DFT results

HSE06 run on Si vacancy near the Si2N2O/Si(001) interface, 3.5 Å into the Si from interface 1, at a site bonded to 4 Si (remark: one site in one model; a nearby site is lower; a lower state of another sort isn't counted; a broken-symmetry spin state; this method missed its lab check) finished: (-1/-2) charge transition level above the VBM of amorphous Si2N2O = 2.59 eV, E_c − E(-1/-2), amorphous Si2N2O = 2.41 eV